Calculated properties

1. coherently strained Al0.25Ga0.75N on GaN(0001), N atom (bonded to 4 Ga at 1.94 to 1.96 Å; 3.2 Å from the defect's centre; 3.5 Å into the GaN from the interface at the N face (000-1) of GaN) at an N vacancy (charge 0; spin moment 1 μB; 3.6 Å into the GaN from the interface at the N face (000-1) of GaN) in a stack: PBEsol ΔSCF on HSE06 geometries (remark: atoms' shifts narrowly missed their lab check; one small model of the interface; the alloy is an ordered stand-in) initial-state component of the N 1s CLS vs. the same atom in the defect-free cell 0.03 eV, final-state contribution to the N 1s core-level shift relative to the same atom without the defect -0.16 eV
2. clean (001)-oriented C54 TiSi2 surface, N atom (bonded to 2 C and Zr) of intact adsorbed Zr(NMe2)4, areal coverage of 0.64 per square nanometer: r2SCAN ΔSCF on r2SCAN+rVV10 geometries (remark: not checked against measurements; the thin slab distorts; the surface is metastable, as it has a lower form; a bond of the surface opens) initial-state part of the N 1s shift (relative to N bonded to 2 C and Zr in gaseous Zr(NMe2)4, after adding the adsorbate-free surface's work function) 0.91 eV